Calculated properties

We ran RPBE on a (110) slab of Y2Ru2Al (No. 71) and found that its RPBE E_ads(N2, molecular) is -1.08 eV.
When a (101) slab of ZrCoSn (No. 62) is calculated with RPBE, the RPBE E_ads(N2, molecular) is -0.77 eV.
We ran RPBE on a (010) slab of TbNiAl2 (No. 63) and found that its RPBE E_ads(N2, molecular) is -0.70 eV.
When a (010) slab of TbPdGa2 (No. 63) is calculated with RPBE, the RPBE E_ads(N2, molecular) is -0.28 eV.
When the (111) surface of ThRu2B2 (Fddd) is calculated with RPBE, the RPBE E_ads(N2, molecular) is -0.59 eV.